1. (010) NaCoNi₂O₆ surface (C2/m, #12), 12.5 Å thick: HSE12s electron affinity 5.02 eV
2. MgYRh₂SnSi (C2/m, #12): HSE06 (remark: doubtful: it includes the strain energy of another functional's geometry) energy of mixing from MgYRh2Sn2 and MgYRh2Si2 in the P-3m1 structure -18.03 meV/atom
3. GaBPSb (Cm), Si substituting for P (next to 1 B), 1 in 6: MACE-MPA-0 (machine-learned potential) substitution energy 1.00 eV
4. (110) MgHf₂S₄ surface (C2/m, #12), 10.2 Å thick: PBEsol surface energy 0.86 J/m²
5. Hf2B3 (Cmcm), (100) surface, 5.2 Å film: PBEsol density of states within about 0.2 eV of the Fermi level 0.549 states/eV per atom
6. Fe₂HfF₈ (I-42m, #121): HSE06 lattice constant a 4.978 Å, lattice constant c 10.60 Å, density 5.590 g/cm³, mean distance to the nearest neighbour 2.039 Å, shortest distance between two atoms 2.005 Å
7. MgSn₃Zn₄O₈ (Pm, #6): B3PW91 calculated widest gap near the Fermi level 3.132 eV, calculated gap between filled and empty levels 3.132 eV
8. SiSe (Cmc2₁, #36), free-standing 2D crystal, 3-layer slab: r²SCAN+D3(BJ) ionization potential 4.89 eV
9. Ba₂ZnBi₂ (C2/c, #15), sulfur-on-bismuth substitution (S_Bi), 1/12 substitution: HSE06 (remark: doubtful: it includes the strain energy of another functional's geometry) substitution energy -0.69 eV
10. W2Ru6SiGe3 (I4mm): PET-OMat-S (machine-learned potential) energy of formation -0.19 eV per atom
11. (110) FrTlCl₃ surface (Fm-3m, #225), 11.7 Å thick: HISS ionization potential 6.93 eV
12. TaWCr₂ (P4/mmm, #123): PBEsol elastic constant C33 478.5 GPa, elastic constant C44 90.11 GPa, Poisson's ratio (Hill average) 0.317
13. TaNb₂Ir (P4₂/mmc, #131): r2SCAN lattice constant a 5.130 Å, lattice constant c 5.180 Å
14. NbW₃C₄ (Fmm2, #42): PBEsol+DMFT largest lasting moment of a d shell in the paramagnet 0.067 μB, largest instantaneous moment of a d shell 1.652 μB, mass enhancement of the quasiparticles 1.014
15. (100) Al₂BP₃ surface (Imm2, #44), 3.6 Å thick: mTASK electron affinity 3.19 eV
16. In₉Ga₃SbSe₁₁ (P3, #143), dopants on mutually distant sites: HSE12 calculated widest gap near the Fermi level 0.252 eV, calculated gap between filled and empty levels 0.000 eV
17. (010) La₃ScO₆ surface (Amm2, #38), 4.7 Å thick: HSE12s+SOC (remark: doubtful: the cell's symmetry or starting geometry may have kept it from a lower structure) ionization potential 4.64 eV
18. Nb₅Ni₄P₄ (P-1, #2), cobalt-on-nickel substitution (Co_Ni), 1/8 substitution: r2SCAN substitution energy 0.43 eV
19. KInI3 (R3): PBEsol volume 42.7 Å³ per atom
20. (100) EuAu₂Ge₂ surface (I4/mmm, #139), 6.6 Å thick: PBEsol work function 4.23 eV
21. La₂Zn₇Ga (P-4m2, #115), neutral lanthanum vacancy (V_La), supercell of 30 atoms: PBEsol density of states within about 0.4 eV of the Fermi level 0.537 states/eV per atom
22. chalcopyrite CuGaTe₂, lead-on-copper substitution (Pb_Cu), +2% (001) epitaxial strain, dopant fraction 1/8: vdW-DF-cx (remark: doubtful: it includes the strain energy of another functional's geometry) substitution energy 1.52 eV
23. MgHg4Se5 (I-4m2), (100) surface, 6.5 Å film: AM05 (remark: doubtful: it includes the strain energy of another functional's geometry) surface energy 0.30 J/m²
24. ilmenite-type NiTiO₃, platinum-on-titanium substitution (Pt_Ti), 1/8 substitution: PBEsol net spin moment of the cell 16 μB, largest spin moment on one atom 1.495 μB